Computed values

DFT (PBEsol) predicts that the band of the O-H stretch of weakly hydrogen-bonded OH bonded to Si (the lower in wavenumber of 2 such; one mode per cell) at the reacting site before the step O-HfCl3* + O → O-HfOCl2* + Cl (earlier: HfCl4 binds at O-H and loses Cl as HCl) on α-cristobalite SiO2(101) with 4.9 single silanols per nm² (1.6 nm² cell) (remark: not checked against measurements) has an infrared intensity (per cell, field normal to the surface) of 10 km/mol.